DFT results

Q: What does r2SCAN-L give for the point defect V_{Ta}^{0} (next to 8 Ru, 4 Ta and 2 Ti) in TiTaRu2 (space group Cmmm, no. 65) (24-atom cell, from the pure elements) (remark: doubtful: it includes the strain energy of another functional's geometry)?
A: The energy of formation is 0.9 eV.

Task: estimate the LDA result for the point defect V_{K}^{0} in ordered Cs0.75K0.25Cl (space group Cmmm, no. 65) (32-atom cell, from the pure elements).
Answer: energy of formation 5.9 eV

Task: estimate the r2SCAN result for a neutral As interstitial in InGa7P7As (space group Cm) (32-atom cell, from the pure elements).
Answer: energy of formation 4.1 eV

Task: estimate the PBEsol result for the point defect V_{Zn}^{0} (site 1 of 5) in CdHgZn5Te7 (space group R3m, no. 160) (42-atom cell, from the pure elements).
Answer: energy of formation 2.2 eV

Q: What does AM05 give for the point defect Zr_{Bi}^{0} in Zr2BiO2 (space group I4/mmm, no. 139) (25-atom cell, from the pure elements) (remark: doubtful: it includes the strain energy of another functional's geometry)?
A: The energy of formation is 2.6 eV.

Task: estimate the PET-OMat-S (machine-learned potential) result for the point defect V_{Co}^{0} (next to 8 Co, 1 Mo and 3 Ta) in Ta2MoCo9 (space group P-3m1, no. 164) (36-atom cell, from the pure elements).
Answer: energy of formation 1.9 eV

Task: estimate the HSE06 result for the point defect Ba_{Au}^{0} (8-fold site) in BaAu3Si (space group C2/m, no. 12) (30-atom cell, from the pure elements) (remark: doubtful: it includes the strain energy of another functional's geometry).
Answer: energy of formation 1.2 eV

Task: estimate the r2SCAN result for the point defect Cu_{i}^{0} in Ga6N5Sb (space group Pm, no. 6) (24-atom cell, from the pure elements).
Answer: energy of formation 2.7 eV

Q: What does MS-B86bl give for a neutral Sn-on-Pd antisite in Pt6PdSn (space group P4/mmm) (32-atom cell, from the pure elements) (remark: doubtful: it includes the strain energy of another functional's geometry)?
A: The energy of formation is -1.4 eV.

Task: estimate the TM result for the point defect Sb_{Sc}^{0} in ScHfSb (space group P4/nmm, no. 129) (24-atom cell, from the pure elements) (remark: doubtful: it includes the strain energy of another functional's geometry).
Answer: energy of formation 2.4 eV

Q: What does PBEsol give for the point defect Vac_{V}^{0} in V2Fe3Ge (space group P63/mmc, no. 194) (36-atom cell, from the pure elements) (remark: doubtful)?
A: The energy of formation is 3.0 eV.

Q: What does SevenNet-l3i5 (machine-learned potential) give for a neutral Sc vacancy (site 2 of 2) in YScO3 (space group R3) (30-atom cell, from the pure elements)?
A: The energy of formation is 11.6 eV.

Q: What does HSE06 give for the point defect V_{S}^{0} (site 1 of 5) in ordered Hg0.25Zn0.75S0.625Se0.375 (space group R3m, no. 160) (48-atom cell, from the pure elements)?
A: The energy of formation is 1.3 eV.

Task: estimate the r2SCAN+D3(BJ) result for a neutral Ge-on-Sn antisite (4-fold site) in Sn3Ge2SiN8 (space group Cm) (28-atom cell, from the pure elements).
Answer: energy of formation -0.2 eV

Q: What does r2SCAN+D3(BJ) give for the point defect V_{Pd}^{0} in Pd2S3 (space group Pmmn, no. 59) (30-atom cell, Pd-rich)?
A: The energy of formation is 2.0 eV.

Q: What does PBEsol give for a neutral O interstitial in Ta3VN4 (space group P-6m2) (32-atom cell, from the pure elements)?
A: The energy of formation is 4.7 eV.

Q: What does BLYP give for the point defect Cu_{Bi}^{0} (8-fold site) in CuTi2Bi3 (space group P-4m2, no. 115) (24-atom cell, from the pure elements) (remark: doubtful: it includes the strain energy of another functional's geometry)?
A: The energy of formation is 0.2 eV.

Q: What does r2SCAN give for the point defect Mn_{Ni}^{0} (site 5 of 5) in MoMnNi14 (space group P4/mmm, no. 123) (32-atom cell, from the pure elements)?
A: The energy of formation is -0.3 eV.

Task: estimate the r2SCAN result for the point defect H_{i}^{0} in ordered Zr1.25Ti0.75N (space group Pmm2, no. 25) (36-atom cell, from the pure elements) (remark: doubtful: a label or description may not fit the structure that was computed).
Answer: energy of formation -0.6 eV

Task: estimate the MACE-MPA-0 (machine-learned potential) result for the point defect V_{Si}^{0} (next to 3 C and 1 Ge) in ordered Ge2.5Si2.5C (space group P3m1, no. 156) (36-atom cell, from the pure elements).
Answer: energy of formation 0.8 eV

Q: What does PBEsol give for the point defect V_{F}^{0} in Cs2TeO2F4 (space group C2/m, no. 12) (36-atom cell, from the pure elements)?
A: The energy of formation is 3.8 eV.

Q: What does HSE06 give for the point defect V_{Mo}^{0} (next to 2 Al, 4 Mo and 2 Ti) in TiMo6Al (space group C2/m, no. 12) (24-atom cell, from the pure elements) (remark: doubtful: it includes the strain energy of another functional's geometry)?
A: The energy of formation is 3.1 eV.

Task: estimate the HSE06 result for the point defect N_{i}^{0} in TiTa2Nb3C3 (space group R3, no. 146) (36-atom cell, from the pure elements) (remark: doubtful: it includes the strain energy of another functional's geometry).
Answer: energy of formation -2.3 eV

Q: What does r2SCAN+SOC give for a neutral N interstitial in NbMoPt14 (space group P4/mmm) (32-atom cell, from the pure elements) (remark: doubtful: it includes the strain energy of another functional's geometry)?
A: The energy of formation is 2.3 eV.